Calculated properties

Q: What does HSE06 give for MnAu<sub>2</sub>Ag<sub>6</sub> (space group P-1) (+1% strain applied along the [100] axis)?
A: The net spin moment is 0.5 Bohr magnetons per atom.

Task: estimate the r2SCAN+D3(BJ) result for C8H8N18O8 (space group P-1) (+2% biaxial strain in the (001) plane, other dimensions held) (remark: doubtful: the result may have an error that comes from the set-up or the analysis).
Answer: orientationally averaged effective hole mass (harmonic average) 5.417 mₑ

Task: estimate the OFR2 result for Zr<sub>3</sub>MoCo<sub>2</sub>Cu<sub>2</sub> (space group P4mm) (lattice fixed to that of Ti<sub>3</sub>MoCo<sub>2</sub>Cu<sub>2</sub>).
Answer: average DOS within approximately ±0.2 eV of the Fermi level 0.593 states/eV per atom

Q: What does MS0 give for Hf2Ir2Co2InAl (space group P-4m2)?
A: The calculated band gap is 0.0 eV.